Simulation summary

Task: estimate the r2SCAN meta-GGA result for monticellite (MgCaSiO₄).
Answer: band gap temperature coefficient near 300 K at fixed lattice (r2SCAN phonons) -0.809 meV/K